First-principles data

Crystal	Case	Functional	Remark	Result
Sc/F co-doped SrTiO₃ perovskite (1 Sc replacing Ti and 1 F replacing O per 4 f.u.)	lowest arrangement found, stress-free, space group P1, pseudocubic axes a ≤ b ≤ c, single domain at 0 K and fixed strain	r²SCAN+rVV10 with PBEsol's Born charges and ε∞	this method missed its lab check; functionals disagree on how polar it is; the cell is polar, so this may be a frozen ferroelectric's response; omits the quantum motion that keeps real SrTiO3 non-polar	dielectric constant along a between fields of ±1 MV/cm 101; a-axis polarisation induced by a field of 1 MV/cm in the less polarisable sense 8.27 μC/cm²; a-axis stored energy density U at 1 MV/cm for the stiffer polarity 3.62 J/cm³; P_ind at 1 MV/cm along the more polarizable of +a and −a 9.40 μC/cm²; energy stored per unit volume at 1 MV/cm along a, in the more easily polarised sense 4.13 J/cm³
anatase-type TiO₂–SiO₂ superlattice with (001) stacking	3 and 1 cation planes in turn, stress-free, space group C2, the ideal anatase cell's axes a ≤ b, single domain at 0 K and fixed strain	PBEsol	the same calculation in r2SCAN+rVV10 missed its lab check	out-of-plane dielectric constant between fields of ±1 MV/cm 15.0; polarization change ΔP⊥ under 1 MV/cm applied normal to the layers 1.24 μC/cm²; volumetric energy density on charging to 1 MV cm⁻¹ perpendicular to the layer planes 0.61 J/cm³
Y/Al co-doped SrTiO₃ perovskite (6 Y replacing Sr and 6 Al replacing Ti per 8 f.u.)	one quasi-random cell, stress-free, space group Pm, pseudocubic axes a ≤ b ≤ c, single domain at 0 K and fixed strain	LDA	not checked against measurements; omits the quantum motion that keeps real SrTiO3 non-polar	dielectric constant along a between fields of ±1 MV/cm 24.5; Pa(1 MV/cm) − Pa(0) 2.09 μC/cm²; stored energy density ∫E dP from 0 to 1 MV/cm along a 1.04 J/cm³
anatase TiO2 with 1 W for Ti and 2 N for O in 8 formula units	lowest arrangement found, stress-free, space group Cm, the ideal anatase cell's axes a ≤ b, single domain at 0 K and fixed strain	PBEsol	the same calculation in r2SCAN+rVV10 missed its lab check	b-axis relative permittivity between −1 and +1 MV/cm 62.8; b-axis induced polarization at E = 1 MV/cm (stiffer bias polarity) 5.05 μC/cm²; energy storage density at 1 MV/cm along b, in the stiffer direction 2.45 J/cm³; ΔPb from 0 to 1 MV/cm (E ∥ b, softer sense) 5.90 μC/cm²; volumetric capacitive energy density at 1 MV cm⁻¹ along b, for the field sign giving the larger induced polarization 3.03 J/cm³
perovskite SmScO3	stress-free, space group Pnma, pseudocubic axes a ≤ b ≤ c, single domain at 0 K and fixed strain	LDA	not checked against measurements	dielectric constant along a between fields of ±1 MV/cm 24.3; Pa(1 MV/cm) − Pa(0) 2.06 μC/cm²; stored energy density ∫E dP from 0 to 1 MV/cm along a 1.03 J/cm³
anatase TiO₂:C (1 C_Ti per 8 f.u.)	stress-free, space group P1, the ideal anatase cell's axes a ≤ b, single domain at 0 K and fixed strain	PBEsol	the same calculation in r2SCAN+rVV10 missed its lab check; the cell is polar, so this may be a frozen ferroelectric's response	b-axis relative permittivity between −1 and +1 MV/cm 44.5; b-axis induced polarization at E = 1 MV/cm (stiffer bias polarity) 3.54 μC/cm²; energy storage density at 1 MV/cm along b, in the stiffer direction 1.72 J/cm³; ΔPb from 0 to 1 MV/cm (E ∥ b, softer sense) 4.17 μC/cm²; volumetric capacitive energy density at 1 MV cm⁻¹ along b, for the field sign giving the larger induced polarization 2.12 J/cm³
La/Al co-doped SrTiO₃ perovskite (1 La replacing Sr and 1 Al replacing Ti per 4 f.u.)	lowest arrangement found, (001) film clamped to the lattice of SrMoO3, space group P1, pseudocubic axes a ≤ b, single domain at 0 K and fixed strain	PBEsol	the same calculation in r2SCAN+rVV10 missed its lab check; for one orientation of the dopants; the cell is polar, so this may be a frozen ferroelectric's response; omits the quantum motion that keeps real SrTiO3 non-polar	large-signal out-of-plane permittivity over ±1 MV/cm 52.4; out-of-plane induced polarization at 1 MV/cm (stiffer sense) 4.47 μC/cm²; electrostatic energy density stored at 1 MV/cm in the dielectrically stiffer direction along the film normal 2.21 J/cm³
Ruddlesden-Popper Sr5Ti4O13	(001) film clamped to the lattice of SrVO3, space group Ccce, the ideal Ruddlesden-Popper cell's axes a ≤ b, single domain at 0 K and fixed strain	PBEsol	the same calculation in r2SCAN+rVV10 missed its lab check	large-signal out-of-plane permittivity over ±1 MV/cm 75.0; change in out-of-plane polarization from 0 to 1 MV/cm 6.55 μC/cm²; volumetric energy storage density (ESD) at 1 MV/cm applied across the film thickness 3.19 J/cm³
perovskite-type BaTiO₃ in which tin replaces 3 of the titanium atoms in 8 formula units	one quasi-random cell, stress-free, space group Cm, pseudocubic axes a ≤ b ≤ c, single domain at 0 K and fixed strain	LDA	the same calculation in r2SCAN+rVV10 missed its lab check; the cell is polar, so this may be a frozen ferroelectric's response	dielectric constant along a between fields of ±1 MV/cm 38.5; a-axis polarisation induced by a field of 1 MV/cm in the less polarisable sense 2.86 μC/cm²; a-axis stored energy density U at 1 MV/cm for the stiffer polarity 1.40 J/cm³; P_ind at 1 MV/cm along the more polarizable of +a and −a 3.78 μC/cm²; energy stored per unit volume at 1 MV/cm along a, in the more easily polarised sense 2.08 J/cm³
rutile-phase TiO₂ containing 1 Y in place of Ti and 1 F in place of O per 16 formula units	lowest arrangement found, stress-free, space group Cm, the ideal rutile cell's axes a ≤ b, single domain at 0 K and fixed strain	PBEsol	the same calculation in r2SCAN+rVV10 missed its lab check; the rutile cell can't hold a distortion that may lower it; functionals disagree on how polar it is; the cell is polar, so this may be a frozen ferroelectric's response; undoped rutile TiO2 comes out much too soft	b-axis relative permittivity between −1 and +1 MV/cm 287; b-axis induced polarization at E = 1 MV/cm (stiffer bias polarity) 23.37 μC/cm²; energy storage density at 1 MV/cm along b, in the stiffer direction 7.03 J/cm³; ΔPb from 0 to 1 MV/cm (E ∥ b, softer sense) 27.36 μC/cm²; volumetric capacitive energy density at 1 MV cm⁻¹ along b, for the field sign giving the larger induced polarization 8.10 J/cm³
perovskite SrTiO3 with 1 Sc for Ti and 1 interstitial H in 4 formula units	lowest arrangement found, stress-free, space group P1, pseudocubic axes a ≤ b ≤ c, single domain at 0 K and fixed strain	PBEsol	the same calculation in r2SCAN+rVV10 missed its lab check; the cell is polar, so this may be a frozen ferroelectric's response; omits the quantum motion that keeps real SrTiO3 non-polar	b-axis relative permittivity between −1 and +1 MV/cm 117; b-axis induced polarization at E = 1 MV/cm (stiffer bias polarity) 9.33 μC/cm²; energy storage density at 1 MV/cm along b, in the stiffer direction 3.33 J/cm³; ΔPb from 0 to 1 MV/cm (E ∥ b, softer sense) 11.29 μC/cm²; volumetric capacitive energy density at 1 MV cm⁻¹ along b, for the field sign giving the larger induced polarization 3.72 J/cm³
rutile-type TiO₂ with 2 substitutional Al on the Ti sublattice and 1 vacancy on the O sublattice per 8-formula-unit cell	lowest arrangement found, (101) film strained 50% of the way to the lattice of RuO2, space group P1, the ideal rutile cell's axes, single domain at 0 K and fixed strain	r²SCAN+rVV10 with PBEsol's Born charges and ε∞	this method missed its lab check; undoped rutile TiO2 comes out much too soft	large-signal out-of-plane permittivity over ±1 MV/cm 58.4; out-of-plane induced polarization at 1 MV/cm (stiffer sense) 4.98 μC/cm²; electrostatic energy density stored at 1 MV/cm in the dielectrically stiffer direction along the film normal 2.44 J/cm³
Ruddlesden-Popper Sr4Ti3O10 with 1 Sn for Ti in 2 formula units	stress-free, space group C2/m, the ideal Ruddlesden-Popper cell's axes a ≤ b, single domain at 0 K and fixed strain	LDA	the same calculation in r2SCAN+rVV10 missed its lab check	dielectric constant along a between fields of ±1 MV/cm 83.7; Pa(1 MV/cm) − Pa(0) 7.32 μC/cm²; stored energy density ∫E dP from 0 to 1 MV/cm along a 3.50 J/cm³
rutile-type TiO₂ with 2 substitutional Al on the Ti sublattice and 1 vacancy on the O sublattice per 16-formula-unit cell	lowest arrangement found, (100) film at -1% biaxial strain, space group Cm, the ideal rutile cell's axes, single domain at 0 K and fixed strain	LDA	the same calculation in r2SCAN+rVV10 missed its lab check; the rutile cell can't hold a distortion that may lower it; undoped rutile TiO2 comes out much too soft	large-signal out-of-plane permittivity over ±1 MV/cm 72.4; out-of-plane induced polarization at 1 MV/cm (stiffer sense) 6.26 μC/cm²; electrostatic energy density stored at 1 MV/cm in the dielectrically stiffer direction along the film normal 3.07 J/cm³
nitrogen-doped, oxygen-deficient rutile TiO₂ (2 N_O and 1 O vacancy per 16-formula-unit supercell)	lowest arrangement found, stress-free, space group Cm, the ideal rutile cell's axes a ≤ b, single domain at 0 K and fixed strain	r²SCAN+rVV10 with PBEsol's Born charges and ε∞	this method missed its lab check; the cell is polar, so this may be a frozen ferroelectric's response; undoped rutile TiO2 comes out much too soft	secant permittivity along c between ±1 MV/cm 263; polarization change ΔP from 0 to 1 MV/cm along the stiffer of the ±c directions 18.57 μC/cm²; Wst at 1 MV/cm (along c, stiffer sense) 7.43 J/cm³; field-induced polarisation along c at 1 MV/cm, softer sense 27.76 μC/cm²; volumetric energy density stored on charging to 1 MV/cm along c with the softer bias polarity 10.75 J/cm³
perovskite-phase SrTiO₃ with 2 gallium substituted for titanium and 1 oxygen vacancy for every 8 formula units	lowest arrangement found, stress-free, space group Pmm2, pseudocubic axes a ≤ b ≤ c, single domain at 0 K and fixed strain	LDA	the same calculation in r2SCAN+rVV10 missed its lab check; the cell is polar, so this may be a frozen ferroelectric's response; omits the quantum motion that keeps real SrTiO3 non-polar	secant permittivity along c between ±1 MV/cm 137; P_ind along c (E = 1 MV/cm) 12.07 μC/cm²; c-axis energy storage density (ESD) at 1 MV/cm 4.92 J/cm³